DFT results

Formula; Space group; Theory; Result
Ag5BiF8; I-4, tetragonal; r²SCAN; "mean Bader basin volume (Ag) 17.2 Å³; mean Bader basin volume (Bi) 15.1 Å³; mean Bader basin volume (F) 11.9 Å³"
CaLaNi17; R3m, rhombohedral; r²SCAN; "mean Bader basin volume (Ca) 12.2 Å³; mean Bader basin volume (La) 18.8 Å³; mean Bader basin volume (Ni) 12.2 Å³"